Computed values

At the DFT-PBEsol level, DyY2Si6 [R-3m, rhombohedral] shows a mass per unit volume of 5.102 g/cm^3, a mean nearest-neighbor separation of 2.570 angstrom, an a of 7.019 angstrom, a unit-cell edge length c of 11.64 angstrom and a mean bond length between the Dy site and its 12 nearest neighbours of 3.039 angstrom. According to MACE-MPA-0 (machine-learned potential), SrIrGe2 [R-3m, rhombohedral] has a lowest zone-center optical phonon frequency (negative if imaginary) of 71.82 cm⁻¹. At the DFT (LDA) level, CuAl [Pm-3m, cubic] (+0.8% biaxial strain in the (001) plane) shows a DOS within ~0.2 eV of E_F of 0.297 states/eV per atom and an average Fermi velocity of 8.899 10⁵ m/s. At the OFR2 level, SrRuSi3 [I4mm, tetragonal] (on the lattice of SrRuGe3) shows a calculated VBM–CBM gap of 0.00 eV. At the r2SCAN+rVV10 level, MoTeS4 [P2/m, monoclinic] shows a calculated VBM–CBM gap of 0.00 eV. At the DFT-HSE06 level, MgAl2Si2 [P-3m1] (remark: doubtful: it includes the strain energy of another functional's geometry) shows a formation energy from the elements of -0.02 eV atom⁻¹. According to HSE03, Ti2MoWGe4Si4 [C222, orthorhombic] has a calculated VBM–CBM gap of 0.00 eV. According to DFT (LDA), GaAsS4 [I-4, tetragonal] (remark: doubtful: it relaxed to a cell whose proportions differ from the given one's by over 8%) has an elastic Debye temperature θ_D of 269.0 K.